First-principles data

formula, space group, case, theory, remark, result
AlN, #186, "Zr_Al at the (101̄0) IDB* inversion domain boundary, in the q = +1 charge state", r2SCAN, -, "Q_Bader(Zr), site nearest the fault plane 2.32 e; distance between zirconium and its closest atom, for Zr on the site nearest the fault plane 2.029 Å; Bader charge of Zr far from the fault 2.31 e; nearest-neighbor distance of Zr far from the fault 2.035 Å"
bare W(110) surface, -, "reaction Hf(NEtMe)4 → C12H31HfN4* + H* (by C-H scission; Hf(NEtMe)4 = tetrakis(ethylmethylamido)hafnium) at a full inhibitor layer of bis(dimethylamino)dimethylsilane (bound by SiMe2(NMe2)2 → SiC4H12N* + C2H6N*; 1.3 per nm²), less one molecule per cell,, 10 Pa gas pressure, 1.48 nm² cell", transition-state theory on rev-vdW-DF2//r2SCAN+rVV10, not checked against measurements; with estimated vibrations, "log10(r_net / s⁻¹) per site at 150 °C, competing reactions neglected 4.1; log10(r_net / s⁻¹) per site at 250 °C, competing reactions neglected 4.1; log10(r_net / s⁻¹) per site at 350 °C, competing reactions neglected 4.0"
SiF₂I₂* → SiF₂I* + I* on the Si-terminated tetragonal MoSi₂(112) surface, -, -, RPBE//rev-vdW-DF2, not checked against measurements, "reaction energy relative to isolated adsorbed species, without coadsorbate interactions -1.51 eV"
wurtzite GaN with 25% Zn and 25% Zr on the cation sublattice, -, "zero external stress, random alloy modelled by one Ga₂₄Zn₁₂Zr₁₂N₄₈ SQS", PBEsol, not checked against measurements, kt² 17.1 %